Formula & Symmetry & Case & Functional & Remark & Result \\
\hline
CaCo2As2 & I4/mmm & (101) surface, ending in As over Co & r2SCAN & - & magnetization integrated within the sphere around each topmost Co atom 1.43 Bohr magnetons \\
(1$\bar{1}$3)-oriented triclinic CrF$_5$Fe surface & #2 & outermost layer F, subsurface FeCrF$_3$ & r2SCAN+U & - & magnetization integrated within the sphere around each topmost Fe atom 3.42 Bohr magnetons; magnetization integrated within the sphere around each topmost Cr atom 2.33 Bohr magnetons \\
(120)-oriented orthorhombic iron(III) oxide surface & #33 & outermost layer O (out of Fe$_2$O$_4$), subsurface a half-occupied layer of O, a half-occupied layer of Fe$_2$O$_2$, a half-occupied layer of Fe$_4$O$_4$, a half-occupied layer of Fe$_2$O$_2$, a half-occupied layer of O, Fe, Fe$_2$O$_3$ (out of Fe$_2$O$_4$) and O & r2SCAN+U & - & magnetization integrated within the sphere around each topmost Fe atom 3.73 Bohr magnetons \\
(01$\bar{1}$2)-oriented rhombohedral C$_2$MgMnO$_6$ surface & #148 & outermost layer a half-occupied layer of C$_2$O$_2$, subsurface 2 O & r2SCAN+U & - & magnetization integrated within the sphere around each topmost Mn atom 4.25 Bohr magnetons \\
(010)-oriented monoclinic MnTe$_5$Zn$_4$ surface & #8 & outermost layer MnTe5Zn4, subsurface MnTe5Zn4 & r2SCAN+rVV10 & - & magnetization integrated within the sphere around each topmost Mn atom 4.39 Bohr magnetons \\
(001)-oriented tetragonal Cr$_3$Sc$_2$Si$_4$ surface & #92 & outermost layer a half-occupied layer of Cr, subsurface Sc & r2SCAN & - & magnetization integrated within the sphere around each topmost Cr atom 3.50 Bohr magnetons \\
(100)-oriented monoclinic CrGa$_2$MoO$_6$ surface & #15 & outermost layer Ga, subsurface O & r2SCAN+U & - & magnetization integrated within the sphere around each topmost Mo atom 1.64 Bohr magnetons; magnetization integrated within the sphere around each topmost Cr atom 2.37 Bohr magnetons \\
Mn5O8 & C2/m & (110) surface, ending in O over O and Mn & r2SCAN+U & - & magnetization integrated within the sphere around each topmost Mn atom 3.13 Bohr magnetons \\
(001)-oriented orthorhombic MoO$_4$Sr$_2$ surface & #61 & outermost layer a half-occupied layer of O, subsurface O, Sr$_2$Mo, O, 2 O and O & r2SCAN+U & - & magnetization integrated within the sphere around each topmost Mo atom 0.85 Bohr magnetons \\
(30$\bar{2}$)-oriented triclinic CrSe$_6$V$_3$ surface & #2 & outermost layer CrSe6V3, subsurface CrSe6V3 & r2SCAN & - & magnetization integrated within the sphere around each topmost Cr atom 3.39 Bohr magnetons \\
Sr4AgF10 & R-3m & (01-15) surface, ending in 5 F over Sr4Ag & r2SCAN & - & magnetization integrated within the sphere around each topmost Ag atom 0.57 Bohr magnetons \\
CaCr2O4 & Pnma & (001) surface, ending in O over CaO & r2SCAN+U & - & magnetization integrated within the sphere around each topmost Cr atom 2.34 Bohr magnetons \\
(11$\bar{2}$0)-oriented rhombohedral AlCFe$_3$ surface & #166 & outermost layer a half-occupied layer of Fe, subsurface FeAlC & r2SCAN & - & magnetization integrated within the sphere around each topmost Fe atom 2.52 Bohr magnetons \\
(01$\bar{1}$)-oriented triclinic GeO$_6$V$_2$ surface & #2 & outermost layer a half-occupied layer of O, subsurface VO & r2SCAN & - & magnetization integrated within the sphere around each topmost V atom 0.73 Bohr magnetons \\
stibivanite-2O (O$_5$Sb$_2$V) & - & (011) slab, outermost layer O, subsurface Sb, O and VO & r2SCAN+U & - & magnetization integrated within the sphere around each topmost V atom 0.69 Bohr magnetons \\
(31$\bar{1}$)-oriented monoclinic CuMnO$_2$ surface & #12 & outermost layer CuMnO$_2$, subsurface CuMnO$_2$ & r2SCAN+U & - & magnetization integrated within the sphere around each topmost Mn atom 3.30 Bohr magnetons \\
(101)-oriented triclinic copper metavanadate surface & #2 & outermost layer O, subsurface 2 O & r2SCAN & - & magnetization integrated within the sphere around each topmost Cu atom 0.65 Bohr magnetons \\
Nd4Ni3O8 & I4/mmm & (101) surface, ending in half a plane of O over Nd, O, Nd, O and NiO & r2SCAN+U & 4f moments left out & magnetization integrated within the sphere around each topmost Ni atom 1.31 Bohr magnetons \\
(100)-oriented monoclinic C$_{10}$H$_{12}$MnN$_2$O$_6$ surface & #15 & outermost layer a half-occupied layer of H, subsurface H & r2SCAN+rVV10 & - & magnetization integrated within the sphere around each topmost Mn atom 4.22 Bohr magnetons \\
(11$\bar{1}$)-oriented monoclinic Fe$_2$O$_9$S$_2$ surface & #12 & outermost layer O (out of OS), subsurface O, S (out of OS) and O & r2SCAN+U & - & magnetization integrated within the sphere around each topmost Fe atom 3.91 Bohr magnetons \\
D019 Fe3Sn & P63/mmc & (0001) surface, ending in Fe3Sn over Fe3Sn & r2SCAN & - & magnetization integrated within the sphere around each topmost Fe atom 2.98 Bohr magnetons \\
(31$\bar{1}$)-oriented monoclinic C$_6$H$_8$MnO$_4$ surface & #15 & outermost layer H (out of HCO), subsurface O (out of H$_2$O), H, H (out of HC), C (out of HC), 2 H (out of H$_2$O), C, H, CO (out of HCO) and MnHC$_2$ & r2SCAN+rVV10 & - & magnetization integrated within the sphere around each topmost Mn atom 4.09 Bohr magnetons \\
monoclinic calcium ferrate(IV) & - & (10$\bar{1}$) slab, outermost layer 2 O, subsurface O & r2SCAN & - & magnetization integrated within the sphere around each topmost Fe atom 2.81 Bohr magnetons \\
Y3CoSi3 & C2/m & (20-1) surface, ending in Y over Y and YSi & r2SCAN & - & magnetization integrated within the sphere around each topmost Co atom 1.18 Bohr magnetons \\